Calculated properties

optB88-vdW//rev-vdW-DF2 run on CH2CCHC(CH2)OH adsorbed on Sc/Si-terminated ScSi(010) (axes c < a < b) (remark: the same calculation in rev-vdW-DF2 missed its lab check) finished: adsorption energy (negative values indicate binding) = -3.10 eV, formation energy w.r.t. CH4(g) + H2O(g) + H2(g) = 4.56 eV